Compound	Space group	Case	Functional	Remark	Result
amorphous SiO2 with 4.1 OH per nm²	-	band of the Si-O stretch of OH bonded to Si (mixed with the motion of the slab's own bonds; the lower in wavenumber of 2 such; 2 modes per cell) at the reacting site after the step O-H* + SiH3(NiPr2) → O-SiH3* + HNiPr2, 1.5 nm² cell	r2SCAN+rVV10	such values missed their lab check in r2SCAN+rVV10; one small patch, and a learned potential made the glass; the product may have lower forms	ω<sub>harm</sub> (intensity-weighted mean) 949 cm⁻¹; harmonic freq. (deuterated, H → D) 936 cm⁻¹
isolated Mn adatom on Ir(111) under 1.5% biaxial compressive strain	-	-	r2SCAN+rVV10	not checked against measurements	hopping diffusion barrier E<sub>hop</sub> along the lowest-barrier direction 0.164 eV
MgO	-	nitrogen substitutional on oxygen paired with a nitrogen substitutional on oxygen (N<sub>O</sub>–N<sub>O</sub>), charge -1, spin 1/2, about D2h symmetry, nucleus: O with 6 Mg at 2.05 to 2.16 Å, 3.02 Å from the atom with the most spin, mean of 4 alike	PBEsol on HSE06 geometries	-	isotropic hyperfine parameter a for ¹⁷O 2.42 MHz; anisotropic ¹⁷O hyperfine coupling constant b (A∥ = a + 2b) -0.41 MHz; C<sub>Q</sub>(¹⁷O) 0.57 MHz; Voronoi atomic spin population ρ 0.000 electrons
otherwise clean GaP(110)	-	reaction AsH3(g) + CH3* → AsH2* + CH4(g) (exchange with a surface group; the molecule's H atom bonds to the surface group's C atom, and the rest of the molecule stays on the surface) at a surface Ga atom, a neighbouring P bears H, 1.25 nm² cell	RPBE//r2SCAN+rVV10	not checked against measurements	energy barrier relative to the adsorbed reactants 1.13 eV; E<sub>TS</sub> relative to the separated reactants 1.00 eV; ΔE‡_rev (adsorbed products → TS) 1.64 eV
GaN	-	boron substitutional on gallium paired with interstitial nitrogen (B<sub>Ga</sub>–N<sub>i</sub>), q = +3, point group Cs	RPBE at r2SCAN's lattice	-	mean N–N distance (defect N to 2 neighbours) 1.330 Å; ⟨d(B–N)⟩ over 3 N neighbors of the defect B 1.462 Å
orthorhombic PdSi	Pnma, no. 62	additional atom of chlorine, on a Si site, having kicked out the Si atom	RPBE	not checked against measurements; a lower pair with a displaced host atom isn't counted	relative formation energy of Cl (most stable site = 0) under extreme Pd-rich conditions, at which a native defect forms at no energy cost 2.22 eV; relative formation energy of Cl (most stable site = 0) under extreme Si-rich conditions, at which a native defect forms at no energy cost 1.38 eV; defect formation energy relative to the lowest-energy Cl site, with chemical potentials halfway between their extremes 1.55 eV
amorphous gallium-zinc oxide (1:1 Ga:Zn)	-	O atom (bonded to 1 Ga and 2 Zn at 1.81 to 1.90 Å), pristine structure from quench run 7	r2SCAN	such values missed their lab check; a learned potential made the glass	C_Q(¹⁷O) 4.43 MHz; η (EFG) 0.72
gaseous Si(vinyl)F	-	name: fluoro(vinyl)silicon	binary-encounter-Bethe (BEB) theory on G0W0 levels//ωB97X-D3(BJ)	this method missed its lab check	maximum total ionisation cross section by electron impact 9.35 Å²
gaseous NbCl5(NCMe)	-	name: (acetonitrile)pentachloroniobium	G0W0@ωB97X-D3(BJ)//ωB97X-D3(BJ)	not checked against measurements	BE of occupied level 1 (levels counted from the highest, degeneracies grouped) 10.3 eV; BE of occupied level 2 (levels counted from the highest, degeneracies grouped) 11.0 eV; BE of occupied level 3 (levels counted from the highest, degeneracies grouped) 11.4 eV; BE of occupied level 4 (levels counted from the highest, degeneracies grouped) 12.2 eV; BE of occupied level 5 (levels counted from the highest, degeneracies grouped) 12.9 eV; BE of occupied level 6 (levels counted from the highest, degeneracies grouped) 13.1 eV
cubic Sc<sub>2</sub>O<sub>3</sub>	-	bismuth substitutional on scandium (Bi<sub>Sc</sub>), at the 8a Wyckoff position, CN = 6 (O), d<sub>avg</sub> = 2.12 Å, Δμ<sub>i</sub> = 0 for all exchanged species, referenced to the pure elements	r2SCAN with HSE06 band edges	not checked against measurements	ΔH<sub>f</sub> (E<sub>F</sub> = E<sub>VBM</sub> + E<sub>g</sub>/2) 7.49 eV; most stable charge state with the Fermi level at midgap 0.00 e
amorphous HfO2 with 6.7 OH per nm²	-	Zn atom (in C2H5Zn; bonded to C, and to 2 O of the surface) of the adsorbed product of the step O-H* + ZnEt2 → O-ZnEt* + C2H6, coverage 0.84 per nm²	r2SCAN+rVV10	one small patch, and a learned potential made the glass; the product may have lower forms	Zn–C bond length 1.94 Å; d<sub>min</sub>(Zn_ads–O_surf) 1.95 Å; length of the longest bond from zinc to surface oxygen 2.00 Å; height along the surface normal, measured from the adsorbate-free slab's topmost heavy atom -0.3 Å
ZrCl<sub>4</sub>/TiO<sub>2</sub>-terminated tetragonal SrTiO<sub>3</sub>(001) (clean)	-	non-dissociative adsorption, θ = 0.83 nm⁻²	rev-vdW-DF2//r2SCAN+rVV10	not checked against measurements; the real surface's reconstruction is left out	adsorbate binding energy E<sub>b</sub> (more negative = stronger binding) -4.74 eV
interstitial H in amorphous In-W-Zn-O with an In:W:Zn atomic ratio of 3:1:2	-	charge -1, hydroxyl O bonded to In at 2.21 and 2.27 Å and Zn at 2.27 Å, next O at 1.71 Å from H	r2SCAN	a learned potential made the glass; this method's wavenumbers just missed their lab check	ν_O-H (harmonic) 3439 cm⁻¹; O–H bond distance 0.979 Å; H Bader charge 0.60 e
gaseous c-C4H2F4	-	name: 3,3,4,4-tetrafluorocyclobutene	G0W0@ωB97X-D3(BJ)//ωB97X-D3(BJ)	-	BE of occupied level 7 (levels counted from the highest, degeneracies grouped) 16.3 eV; BE of occupied level 8 (levels counted from the highest, degeneracies grouped) 16.7 eV; BE of occupied level 9 (levels counted from the highest, degeneracies grouped) 17.3 eV; BE of occupied level 10 (levels counted from the highest, degeneracies grouped) 18.8 eV; BE of occupied level 11 (levels counted from the highest, degeneracies grouped) 19.0 eV; BE of occupied level 12 (levels counted from the highest, degeneracies grouped) 19.8 eV
substitutional defect Pb_Sn in an unsupported 1T-SnSe<sub>2</sub> sheet one monolayer thick	-	-	r2SCAN+rVV10 with spin–orbit coupling	such values missed their lab check	acceptor ionization energy (0/−1) 1.02 eV; charge-state transition level (0/−1) under the CBM 0.05 eV; ε(0/-1) vs. vacuum -5.27 eV; charge-state transition level (−1/−2) referenced to the VBM 1.58 eV; charge-state transition level (−1/−2) under the CBM -0.50 eV; ε(-1/-2) vs. vacuum -4.72 eV
the reaction H2O* → OH* + H* on Si-terminated NiSi2(111) precovered with 15.6 Si per nm²	-	1.15 nm² cell	r2SCAN+rVV10//rev-vdW-DF2	the same calculation in rev-vdW-DF2 missed its lab check on clean surfaces' barriers; the surface itself rearranges; it binds differently on the clean surface	transition-state energy relative to that on the clean surface, both referenced to the gas phase 0.05 eV
amorphous phase of In-Ga-Zn-O with 2:3:1 cation stoichiometry	-	Ga atom (bonded to 4 O; 3.59 Å from the defect) at interstitial H (charge +1; as a hydroxyl; nearest metals Ga at 2.6 Å, In at 2.7 Å, In at 2.7 Å, Zn at 3.2 Å and Ga at 3.2 Å)	HSE06 on r2SCAN geometries	such values missed their lab check; a learned potential made the glass; includes a lasting rearrangement of the glass	⁷¹Ga QCC (C_Q) 11.9 MHz
TiN(001)/m-HfO<sub>2</sub>(010)/TiN(001) (+7.5 O/nm²)	-	Ti atom (bonded to 3 O at 1.85 to 2.17 Å, 3 N at 2.05 to 2.63 Å and 1 F at 2.47 Å; bonded to the added F; 0.9 Å outside the electrode's outer plane) at interstitial F (0.6 Å outside the electrode's outer plane) in a stack	LAK ΔSCF on r2SCAN geometries	atoms' shifts narrowly missed their lab check; one small model of the interface; includes a wider rearrangement of the stack; atoms move off their sites	Ti 2p binding energy shift with respect to the same atom without the defect -0.18 eV
gas-phase abstraction SiH(N(CH3)2)3 + O → Si(N(CH3)2)3 + OH	-	-	ωB97X-D3(BJ)	-	r(Si–H) of the reacting bond in the first reactant 1.49 Å; Si-H Mayer BO (reacting bond, reactant 1) 0.97; Si Hirshfeld charge (first reactant) 0.41 e
formation of Al(N(CH₃)₂)2F* and RuF₄* from Al(N(CH₃)₂)2* and RuF₅* on the Al/Ru termination of RuAl(110)	-	-	r2SCAN+rVV10//rev-vdW-DF2	this method puts whole depositions too far uphill; the energy of spin polarization is rev-vdW-DF2's; the slab's lower magnetic state isn't used	reaction energy for separately adsorbed reactants and products -2.17 eV
gaseous MoCl3F	-	-	ωB97X-D3(BJ)	-	permanent dipole moment 0.24 D
isolated W adatom on Ag(111) under 3% biaxial compressive strain	-	-	r2SCAN+rVV10	this method missed its lab check on metal adatoms	adatom binding energy relative to the free atom (negative = bound) -2.236 eV
tetragonal Al<sub>3</sub>V	I4/mmm, no. 139	D0₂₂, [001] uniaxial-stress tension (transverse and shear stresses zero)	r2SCAN	run without spin, though a magnetic state lies lower at the highest stress; past the first instability in r2SCAN	min. V-Al distance at max. stress (neighbors defined at zero strain) 2.61 Å; length of the longest original V–Al bond at the stress maximum 3.17 Å; shortest Al–Al bond length at peak stress among bonds present in the unstrained crystal 2.61 Å; largest separation of initially neighboring aluminum atoms at the highest stress reached 3.17 Å
amorphous indium-gallium oxide (1:2 In:Ga)	-	Ga atom (bonded to 4 O; 2.33 Å from the defect) at interstitial H (charge +1; as a hydroxyl; nearest metals Ga at 2.3 Å, Ga at 2.7 Å, In at 2.7 Å, Ga at 2.8 Å and Ga at 2.9 Å)	r2SCAN	such values missed their lab check; a learned potential made the glass; includes a lasting rearrangement of the glass	⁷¹Ga QCC (C_Q) 17.6 MHz; η (EFG) 0.68